Simulation summary

Compound  Space group  Case  Theory  Remark  Result
wurtzite AlN  P6₃mc  substitutional Fe impurity at the Al site (Fe_{Al}), orientation-averaged, defect charge +1, spin moment 4 μB, concentration 1·10²⁰ cm⁻³, neglecting scattering by free electrons and holes  PBEsol (partly with r²SCAN force constants) + T-matrix and Boltzmann transport  the same calculation in r2SCAN missed its lab check on dopants that give free carriers; the defect's scattering is probably a little low; leaves out scattering by the defect's spin or reorientation; the force constants are rough; sensitive to a small gap between the defect's levels  lattice thermal conductivity at 300 K (with only the defect's force-constant change) 148 W/(m K)
surface decomposition of CH₃CH₂CHC* to CH₃CHCHC* + H* on the Si termination of Mo₃Si(110)  -  -  harmonic transition-state theory on rev-vdW-DF2  this method missed its lab check on barriers  log10 of the forward rate constant in s⁻¹ (200 °C) 3.2; log10 of the forward rate constant in s⁻¹ (300 °C) 4.8; log10 of the forward rate constant in s⁻¹ (400 °C) 6.0; log10 of the backward rate constant in s⁻¹ (300 °C, per site at unit coverages) 6.6
the gas-phase reaction Ti(C5Me5)(OMe)3 + SiH4 → Ti(C5Me5)H(OMe)2 + SiH3(OMe)  -  -  CCSD(T)//PBE0-D3(BJ)  not checked against measurements  reaction enthalpy at 298 K 44.1 kJ/mol
gas-phase reaction Ru(C2H5)Cp(CO) + SiH3NHSiH3 → RuH(N(SiH3)2)(C2H5)Cp(CO)  -  second reactant: a molecular model of an imide bridge; surface modeled: silicon nitride  transition-state theory with Eckart tunneling on r²SCAN-D4//ωB97X-D3(BJ)  not checked against measurements  log10 of the rate constant in cm³ molecule⁻¹ s⁻¹ (100 °C, high-pressure limit) -23.1; log10 of the rate constant in cm³ molecule⁻¹ s⁻¹ (200 °C, high-pressure limit) -21.7; log10 of the rate constant in cm³ molecule⁻¹ s⁻¹ (300 °C, high-pressure limit) -20.7; log10 of the rate constant in cm³ molecule⁻¹ s⁻¹ (400 °C, high-pressure limit) -19.9
vapor-phase conversion of RuCl₂(CO)₂ into Ru(SiH₃)₂Cl₂(CO)₂ via Si₂H₆ oxidative addition  -  -  transition-state theory with Eckart tunneling on ωB97M-V//ωB97X-D3(BJ)  this method missed its lab check on rates; needs a change of spin, so may be far slower; may be far slower at low pressure; a path in another spin may be far faster  log10 of the rate constant in cm³ molecule⁻¹ s⁻¹ (100 °C, triplet path, high-pressure limit) -21.3; log10 of the rate constant in cm³ molecule⁻¹ s⁻¹ (200 °C, triplet path, high-pressure limit) -19.7; log10 of the rate constant in cm³ molecule⁻¹ s⁻¹ (300 °C, triplet path, high-pressure limit) -18.7; log10 of the rate constant in cm³ molecule⁻¹ s⁻¹ (400 °C, triplet path, high-pressure limit) -18.0
amorphous In-Ga-Zn-O (In:Ga:Zn = 2:1:1)  -  O atom (bonded to 2 In and 2 Zn; 3.94 Å from the defect) at an O vacancy holding two H (charge +2; as one H on metal and a hydroxyl; the missing O was bonded to 3 In; nearest metals In at 1.9 Å, In at 2.1 Å, In at 2.3 Å, In at 3.1 Å and Ga at 3.3 Å)  r2SCAN  such values missed their lab check; a learned potential made the glass  quadrupole coupling C_Q of ¹⁷O -2.01 MHz; field-gradient asymmetry η 0.43
amorphous Ga-Zn oxide (Ga:Zn = 5:1)  -  Ga atom (with a share of the trapped electrons; neighbours O at 1.92, 2.07 and 2.16 Å; H at 1.70 Å; nearest metal Ga at 2.54 Å; 1.17 Å from the defect) at an O vacancy holding one H (charge -1; as H on metal; the missing O was bonded to 2 Ga and 1 Zn; nearest metals Ga at 1.2 Å, Ga at 1.8 Å, Zn at 2.5 Å, Ga at 3.3 Å and Ga at 3.3 Å)  r2SCAN  not checked against measurements; a learned potential made the glass; metals trap two of the electrons, and in HSE06 such forms are almost never as stable as charge +1; without the cell's charged background, about 0.2 eV higher per unit of positive charge; with the core hole its sign may differ  initial-state Ga 1s binding-energy shift (relative to its element's mean in the defect-free film) 0.00 eV; initial-state Ga 1s binding-energy shift (relative to the same atom without the defect) -0.13 eV
the reaction CH2CO* → CH2* + CO* on Rh(111)  -  -  RPBE//rev-vdW-DF2  not checked against measurements  reaction energy (each species adsorbed separately) -0.82 eV
the gas-phase reaction SiI3OH → SiI2OH + I  -  -  r²SCAN+rVV10//PBE0-D3(BJ)  not checked against measurements  reaction enthalpy at 298 K 274.4 kJ/mol
reaction Mo(C6H6)2* → Mo(cyclo[CCHCHCHCHCH])(C6H6)* + H* on Si-terminated tetragonal MoSi2(112) precovered with 15.7 Si per nm²  -  supercell area of 1.65 nm²  harmonic transition-state theory on r²SCAN+rVV10//rev-vdW-DF2  the same calculation in rev-vdW-DF2 missed its lab check on clean surfaces' barriers; the surface itself rearranges; the layer rearranges into a lower form than its reference; the search may have missed a lower arrangement of the layer; the layer is metastable; the barrier may be too low, as DFT didn't follow the whole path; no saddle, as the path falls straight to the products; may be too fast, as any rise to the separated fragments isn't counted  log10 of the forward rate constant in s⁻¹ (200 °C) 13.0; log10 of the forward rate constant in s⁻¹ (300 °C) 13.1; log10 of the forward rate constant in s⁻¹ (400 °C) 13.0; log10 of the reaction probability per collision from the gas (300 °C) 0.0
a-Al₂O₃ (7.2 OH/nm²)  -  reaction O-H* + MoO2Cl2 → O-MoO2Cl* + HCl at a full inhibitor layer of 1,2,4-triazole (bound by triazole + OH* → C2H2N3* + H2O; 2.7 per nm²), less one molecule per cell,, 1.11 nm² surface unit cell, gas-phase pressure of 10 Pa  transition-state theory on rev-vdW-DF2//r²SCAN+rVV10  not checked against measurements; one patch of a glass that a learned potential made; the slab has a lower form; with estimated vibrations  log10 of the net rate per site in s⁻¹, ignoring competing reactions (250 °C) 4.2; log10 of the net rate per site in s⁻¹, ignoring competing reactions (400 °C) 4.1; log10 of the net rate per site in s⁻¹, ignoring competing reactions (550 °C) 3.7
a-In-Ga-O (cation ratio In:Ga = 1:1)  -  Ga atom (neighbours O at 1.87, 1.87 and 1.89 Å; H at 1.56 Å; nearest metal Ga at 3.18 Å; 1.56 Å from the defect) at interstitial H (charge -1; as H on metal; nearest metals Ga at 1.6 Å, Ga at 2.5 Å, Ga at 2.5 Å, In at 2.9 Å and Ga at 3.2 Å)  LAK ΔSCF on r²SCAN geometries  not checked against measurements; a learned potential made the glass; usually not the lowest form at this charge; without the cell's charged background, about 0.2 eV higher per unit of positive charge  core-level Ga 2p binding-energy shift (relative to its element's mean in the defect-free film) -0.25 eV
otherwise H-covered Si(001)-2×1  -  band of the antisymmetric deformation of SiH3 bonded to Ge (2 modes per cell) at the reacting site after the step SiH4(g) → SiH3* + H* (at the two atoms of one dimer (bare Si and bare Ge)), 2.4 nm² cell  r²SCAN+rVV10  the product may have lower forms  harmonic wavenumber (intensity-weighted mean) 939 cm-1; harmonic wavenumber with D in place of H 673 cm-1
zinc blende AsGa  F4̄3m  substitutional Mo impurity at the Ga site (Mo_{Ga}), N_defect = 1e20 cm^-3, charge state -1, free-carrier scattering omitted  PBEsol (partly with r²SCAN force constants) + T-matrix and Boltzmann transport  the same calculation in r2SCAN missed its lab check on dopants that give free carriers; the defect's scattering is probably a little low; the change in the bonds probably reaches beyond the atoms calculated; from a small supercell, whose images affect the defect strongly; sensitive to a small gap between the defect's levels  mean phonon-defect scattering rate from the force-constant change alone (0.5 THz) 0.015 ns⁻¹; mean phonon-defect scattering rate from the force-constant change alone (1 THz) 0.27 ns⁻¹; mean phonon-defect scattering rate from the force-constant change alone (1.5 THz) 4.3 ns⁻¹; mean phonon-defect scattering rate from the force-constant change alone (2 THz) 40 ns⁻¹; mean phonon-defect scattering rate from the force-constant change alone (3 THz) 36 ns⁻¹; mean phonon-defect scattering rate from the force-constant change alone (4 THz) 5.1 ns⁻¹
β-Ga₂O₃  C2/m  Ag in an interstitial position (Agᵢ)  r²SCAN with HSE06 band edges + a hydrogenic model with r²SCAN's band mass  a lower state may be missing; less sure for a partly filled d or f shell; the host's gap may be too narrow  transition level above valence band (+1/0) 4.17 eV; transition level below conduction band (+1/0) 0.03 eV
monoclinic HfO₂  P2₁/c  substitutional Li impurity at the Hf site (Li_{Hf}), M_tot = 1 μ_B at q = -2, M_tot = 0 μ_B at q = -3  DD-r²SCAN  one charge is never the lowest (negative U); from an extrapolated curve; such barriers missed their lab check, and real ones can be far lower  Marcus capture barrier (electron capture at charge -2) 1.68 eV
tricarbonyl(1,3-cyclohexadiene)ruthenium adsorbed on hydroxylated monoclinic ZrO2(-111), with 4.5 bridging OH per nm²  -  coverage 0.75 per nm², intact  r²SCAN+rVV10  -  shortest bond from adsorbate O to surface Zr 2.69 Å; shortest hydrogen bond (O-H···O, from the surface's H to the acceptor) 1.96 Å; largest change in Ru-C bond length on adsorption 0.019 Å
CoSi₂  Fm3̄m  at stoichiometry  RPBE + transition-state theory with r²SCAN vibrations  the same calculation in r2SCAN missed its lab check on diffusion in compounds; the vibrations may not be converged with the k-points; a lower path may exist  log10 of the net-transport (not tracer) diffusivity of Si in cm²/s at 100 °C -47.9; log10 of the net-transport (not tracer) diffusivity of Si in cm²/s at 300 °C -32.3; log10 of the net-transport (not tracer) diffusivity of Si in cm²/s at 400 °C -27.8
elementary step Ru(PF₃)₅* → Ru(PF₃)₄* + PF₃* on Ru(0001) at an O precoverage of 7.5 nm⁻²  -  supercell area of 1.59 nm²  harmonic transition-state theory on optB88-vdW//rev-vdW-DF2  the same calculation in rev-vdW-DF2 missed its lab check on clean surfaces' barriers; an adsorbed state may be short-lived  log10 of the backward rate constant in s⁻¹ (300 °C, per site at unit coverages) -2.1
aqueous-phase scission of the silicon–germanium bond in SiH₂(OH)-Ge(GeH₃)₃ (a molecular model for SiGe) by the HF₂⁻ ion  -  explicit solvation by 3 further H2O, 1 mol dm⁻³ etchant, by an associative mechanism  ωB97M-V/SMD//B3LYP-D4  this method missed its lab check  Gibbs energy of the reactant complex relative to the separated reactants (25 °C) 20.7 kJ/mol; Gibbs energy of the first transition state relative to the separated reactants (Si-F forms and 2 H transfers, 25 °C) 50.9 kJ/mol; Gibbs energy of the first intermediate relative to the separated reactants (adduct, 25 °C) 30.4 kJ/mol; Gibbs energy of the second intermediate relative to the separated reactants (with the bond broken and a new group on the center, 25 °C) 6.3 kJ/mol; Gibbs energy of the third transition state relative to the separated reactants (H transfer, 25 °C) 10.3 kJ/mol; Gibbs energy of the product complex relative to the separated reactants (25 °C) -84.3 kJ/mol
As₂BaCu₆  P4/mmm  r2SCAN-optimized geometry  r²SCAN + spin-orbit coupling  -  ballistic conductance per area (across the (001) plane) 0.313 ×10¹⁵ S/m²; ballistic conductance per area (across the (100) plane) 0.432 ×10¹⁵ S/m²; ballistic conductance per area (across the (110) plane) 0.480 ×10¹⁵ S/m²; ballistic conductance per area (across the (101) plane) 0.441 ×10¹⁵ S/m²; ballistic conductance per area (across the (111) plane) 0.478 ×10¹⁵ S/m²
rutile GeO₂  -  substitutional As impurity at the O site (As_{O}), chemical potentials referenced to the elemental phases  r²SCAN with HSE06 band edges  an unsure finite-size correction; not checked against measurements  formation energy with Fermi level in mid gap 7.03 eV; most stable charge with Fermi level in mid gap 3 e
splitting of adsorbed COH into adsorbed CO and one hydrogen adatom on the nitrogen-terminated (101̄1) plane of epsilon-phase TaN  -  -  rev-vdW-DF2  -  O-H distance in the transition state (breaking bond) 1.27 Å; magnitude of the transition state's imaginary frequency (rigid slab) 1480 cm-1; net Bader charge on the adsorbate in the transition state -0.86 e; zero-point correction to the forward barrier -0.13 eV
CrB-type ScSi  -  -  RPBE//rev-vdW-DF2  -  energy of formation -0.8 eV per atom
Ni adatom on MnP-structured NiSi(101) with Si termination  -  lowest-energy surface reconstruction found within the (1×1) cell  r2SCAN  not checked against measurements; may depend on the cell's size; this form of the face wouldn't be stable in equilibrium  effective formation energy (against the bulk, stoichiometric crystal at 300 °C) 0.17 eV
the gas-phase dissociative ionization e⁻ + Si(OH)3(OMe) → Si(OH)3 + OCH3⁺ (rearranged) + 2 e⁻  -  -  r²SCAN-D4//ωB97X-D3(BJ)  not checked against measurements  thermochemical threshold energy at 0 K 12.38 eV
silicon oxycarbide (amorphous, 9 at% C, 0 at% H, model formula Si₄₂C₁₀O₆₄)  -  reaction Si-C + H2O → Si-OH + H-C of one molecule with one Si-C bond, at one 1.98 Å bond picked for a low product, with the attacked Si bonded to 3 O and 1 C, and the leaving C to 4 Si at angles of 108°, 108° and 120° to the bond, in the product  r²SCAN+rVV10  the glass is a bond-switching model  distance from the attacked Si to the leaving C 3.92 Å; distance from the attacked Si to the molecule's O 1.64 Å; distance from the molecule's O to the transferred H 3.89 Å; distance from the leaving C to the transferred H 1.10 Å
P42/nmc-phase HfO₂ whose cation sites are 3.12% Cd and whose O sites are 1.56% vacant, the vacancies compensating the dopant  -  no applied stress, one SQS realization with cell contents Hf₃₁CdO₆₃  LDA  not checked against measurements; the cell is held, and may deform if free  mean optical permittivity 5.19
zinc-blende AlP  F-43m  Mg on Al's site, charge -1, no free-carrier scattering, 1e20 defects/cm³  r²SCAN + T-matrix and Boltzmann transport  this method missed its lab check on dopants that give free carriers; the defect's scattering is probably a little low  lattice thermal conductivity at 300 K (with only the defect's force-constant change) 74.0 W/(m K)
single gas-phase pair of neutral C and Os atoms  -  lowest-energy spin-unrestricted solution found  scalar-relativistic MP2  unlike r2SCAN's  net number of unpaired spins (1.1 Å apart) 0.00
interstitial H at the coincidence interface of CoAl(110) with Si-terminated 3C-SiC(111)  -  one solute atom per 0.90 nm², matched at 8:11 surface cells, rotated by 12.4°, SiC strained by 3.1% and -3.3%  RPBE  the same calculation in r2SCAN missed its lab check; an idealized interface, with no sites tried inside the SiC; the host has moments that may be an artifact; the interface was relaxed in a higher electronic state  Rice-Wang change in the work of separation per solute atom (negative if embrittling) (solute on the CoAl fracture surface) -0.59 eV
Mo(CO)₆ on H-covered Co(0001) (θ_H = 1 ML, fcc hollows)  -  coverage 1.19 × 10¹⁴ cm⁻², molecular state  r²SCAN+rVV10  -  net Bader charge on the adsorbate -0.03 e; work function change on adsorption -0.06 eV; magnitude of the adsorbate's Hirshfeld spin moment 0.00 μB